{"formula": "Mg3BN3", "sg": "P4/mmm", "case": "-0.8% biaxial strain in the (001) plane", "xc": "optB88-vdW", "total energy per atom referenced to zero strain [meV atom⁻¹]": 1.262, "average in-plane stress (σxx + σyy)/2 (tensile > 0) [GPa]": -2.376}
{"formula": "Rb2TiCl4Br2", "sg": "I4/mmm", "case": "+2.4% biaxial strain in the (001) plane", "xc": "GGA-PBEsol", "total energy per atom referenced to zero strain [meV atom⁻¹]": 1.811, "average in-plane stress (σxx + σyy)/2 (tensile > 0) [GPa]": 0.401}
{"formula": "HgTe", "sg": "P42/mnm", "case": "+1.5% biaxial strain in the (001) plane, other dimensions held", "xc": "HSE", "total energy per atom referenced to zero strain [meV atom⁻¹]": 3.874, "average in-plane stress (σxx + σyy)/2 (tensile > 0) [GPa]": 1.075}
{"formula": "ZnSiSb2", "sg": "I-42d", "case": "+1% biaxial strain in the (100) plane, other dimensions held", "xc": "SevenNet-0+D3(BJ) (machine-learned potential)", "total energy per atom referenced to zero strain [meV atom⁻¹]": 1.981, "average in-plane stress (σxx + σyy)/2 (tensile > 0) [GPa]": 1.140}
{"formula": "ZnAl2Se4", "sg": "P-42m", "case": "+0.75% uniaxial strain along [110]", "xc": "DFT-LDA", "total energy per atom referenced to zero strain [meV atom⁻¹]": 0.355, "uniaxial normal stress (compression negative) [GPa]": 0.683}
{"formula": "Sc2InAlN4", "sg": "C2/m", "case": "-0.8% uniaxial strain along [100]", "xc": "PET-MAD-S 1.6 (machine-learned potential)", "total energy per atom referenced to zero strain [meV atom⁻¹]": 0.875, "uniaxial normal stress (compression negative) [GPa]": -3.189}
{"formula": "YTlSe2", "sg": "P63/mmc", "case": "+1% biaxial strain in the (0001) plane", "xc": "PET-OMat-S (machine-learned potential)", "total energy per atom referenced to zero strain [meV atom⁻¹]": 1.327, "average in-plane stress (σxx + σyy)/2 (tensile > 0) [GPa]": 0.715}
{"formula": "ordered In0.5Ga0.5S", "sg": "R3m", "case": "-1% uniaxial strain along [0001]", "xc": "DFT-LDA", "total energy per atom referenced to zero strain [meV atom⁻¹]": 0.274, "uniaxial normal stress (compression negative) [GPa]": -0.406}
{"formula": "1T-HfSe2", "sg": "P-3m1", "case": "-0.8% uniaxial strain along [1-100]", "xc": "rVV10", "total energy per atom referenced to zero strain [meV atom⁻¹]": 0.544, "uniaxial normal stress (compression negative) [GPa]": -0.846}
{"formula": "TiNbO4", "sg": "I-4m2", "case": "+1% uniaxial strain along [001]", "xc": "SevenNet-0 (machine-learned potential)", "total energy per atom referenced to zero strain [meV atom⁻¹]": 0.312, "uniaxial normal stress (compression negative) [GPa]": 0.811}
{"formula": "chalcopyrite MgSiP2", "sg": "I-42d", "case": "-2% uniaxial strain along [110]", "xc": "SevenNet-0 (machine-learned potential)", "total energy per atom referenced to zero strain [meV atom⁻¹]": 1.824, "uniaxial normal stress (compression negative) [GPa]": -1.348}
{"formula": "weberite-type La3TaO7", "case": "-2% uniaxial strain along [010]", "xc": "r2SCAN+SOC", "total energy per atom referenced to zero strain [meV atom⁻¹]": 2.749, "uniaxial normal stress (compression negative) [GPa]": -2.976}
{"formula": "Zn8SeTe7", "sg": "P3m1", "case": "-1% biaxial strain in the (10-10) plane", "xc": "PET-OMAD-S (machine-learned potential)", "total energy per atom referenced to zero strain [meV atom⁻¹]": 1.543, "average in-plane stress (σxx + σyy)/2 (tensile > 0) [GPa]": -0.920}
{"formula": "In2Ga3NAs4", "sg": "R3m", "case": "+3% biaxial strain in the (0001) plane, other dimensions held", "xc": "HSE", "total energy per atom referenced to zero strain [meV atom⁻¹]": 21.32, "average in-plane stress (σxx + σyy)/2 (tensile > 0) [GPa]": 4.741}
{"formula": "2H delafossite AgAlO2", "case": "-0.75% biaxial strain in the (11-20) plane", "xc": "r²SCAN", "total energy per atom referenced to zero strain [meV atom⁻¹]": 1.735, "average in-plane stress (σxx + σyy)/2 (tensile > 0) [GPa]": -3.418}
{"formula": "Hf2MnRh", "sg": "P4/mmm", "case": "+1.6% uniaxial strain along [110], other dimensions held", "xc": "SevenNet-l3i5 (machine-learned potential)", "total energy per atom referenced to zero strain [meV atom⁻¹]": 2.337, "uniaxial normal stress (compression negative) [GPa]": 2.714}
{"formula": "Ga2Te5", "sg": "I4/m", "case": "+2.4% biaxial strain in the (001) plane", "xc": "PET-MAD-S 1.6 (machine-learned potential)", "total energy per atom referenced to zero strain [meV atom⁻¹]": 3.622, "average in-plane stress (σxx + σyy)/2 (tensile > 0) [GPa]": 0.689}
{"formula": "NaInSnF6", "sg": "P312", "case": "+0.5% biaxial strain in the (0001) plane", "xc": "GGA-PBEsol", "total energy per atom referenced to zero strain [meV atom⁻¹]": 0.125, "average in-plane stress (σxx + σyy)/2 (tensile > 0) [GPa]": 0.221}
{"formula": "Mg2NiN2", "sg": "C2/m", "case": "-1.5% biaxial strain in the (001) plane", "xc": "PET-MAD-S 1.6 (machine-learned potential)", "total energy per atom referenced to zero strain [meV atom⁻¹]": 4.359, "average in-plane stress (σxx + σyy)/2 (tensile > 0) [GPa]": -4.038}
{"formula": "cubic BN", "case": "+2.4% uniaxial strain along [111]", "xc": "CHGNet 0.3.0 (machine-learned potential)", "total energy per atom referenced to zero strain [meV atom⁻¹]": 6.069, "uniaxial normal stress (compression negative) [GPa]": 14.40}
{"formula": "A15 Cr3Si", "case": "-3.6% biaxial strain in the (001) plane", "xc": "PET-OMat-S (machine-learned potential)", "total energy per atom referenced to zero strain [meV atom⁻¹]": 52.50, "average in-plane stress (σxx + σyy)/2 (tensile > 0) [GPa]": -21.76}
{"formula": "ordered Mg0.5Zn0.5S", "sg": "P-4m2", "case": "+1% biaxial strain in the (001) plane", "xc": "OFR2", "total energy per atom referenced to zero strain [meV atom⁻¹]": 0.549, "average in-plane stress (σxx + σyy)/2 (tensile > 0) [GPa]": 0.726}
{"formula": "In6PSb5", "sg": "C222", "case": "+4.5% shear strain between [100] and [010]", "xc": "PET-MAD-S 1.6+D3(BJ) (machine-learned potential)", "total energy per atom referenced to zero strain [meV atom⁻¹]": 5.877, "shear stress [GPa]": 1.293}
{"formula": "antifluorite Mg2C", "case": "+3% biaxial strain in the (001) plane", "xc": "GGA-PBEsol", "total energy per atom referenced to zero strain [meV atom⁻¹]": 18.50, "average in-plane stress (σxx + σyy)/2 (tensile > 0) [GPa]": 7.497}
{"formula": "B2NP", "sg": "P-4m2", "case": "-3% biaxial strain in the (110) plane", "xc": "mBEEF", "total energy per atom referenced to zero strain [meV atom⁻¹]": 30.20, "average in-plane stress (σxx + σyy)/2 (tensile > 0) [GPa]": -19.22}
{"formula": "Ag4TiTe4", "sg": "I-42m", "case": "-4.5% biaxial strain in the (110) plane", "xc": "optB88-vdW", "total energy per atom referenced to zero strain [meV atom⁻¹]": 26.36, "average in-plane stress (σxx + σyy)/2 (tensile > 0) [GPa]": -3.316}
{"formula": "LaFBr2", "sg": "P63/mmc", "case": "-0.75% uniaxial strain along [11-20]", "xc": "PET-MAD-S 1.6+D3(BJ) (machine-learned potential)", "total energy per atom referenced to zero strain [meV atom⁻¹]": 0.389, "uniaxial normal stress (compression negative) [GPa]": -0.609}
{"formula": "Cd4MgS4Se", "sg": "R3m", "case": "+2.4% biaxial strain in the (11-20) plane", "xc": "PET-OMAD-S (machine-learned potential)", "total energy per atom referenced to zero strain [meV atom⁻¹]": 7.638, "average in-plane stress (σxx + σyy)/2 (tensile > 0) [GPa]": 2.045}
{"formula": "WC-type NbN", "sg": "P-6m2", "case": "-3% uniaxial strain along [11-20]", "xc": "PET-OMat-S (machine-learned potential)", "total energy per atom referenced to zero strain [meV atom⁻¹]": 16.62, "uniaxial normal stress (compression negative) [GPa]": -16.36}
{"formula": "ecandrewsite (ZnTiO3)", "case": "+1.2% biaxial strain in the (0001) plane", "xc": "GGA-PBEsol", "total energy per atom referenced to zero strain [meV atom⁻¹]": 3.698, "average in-plane stress (σxx + σyy)/2 (tensile > 0) [GPa]": 4.787}
{"formula": "NiSnO3", "sg": "R-3", "case": "-1.5% uniaxial strain along [11-20]", "xc": "PET-OMat-S (machine-learned potential)", "total energy per atom referenced to zero strain [meV atom⁻¹]": 1.714, "uniaxial normal stress (compression negative) [GPa]": -3.112}
{"formula": "ordered Mg0.2Zn0.8Se", "sg": "I-4m2", "case": "-4.5% biaxial strain in the (001) plane, other dimensions held", "xc": "PET-MAD-S 1.6 (machine-learned potential)", "total energy per atom referenced to zero strain [meV atom⁻¹]": 41.38, "average in-plane stress (σxx + σyy)/2 (tensile > 0) [GPa]": -6.938}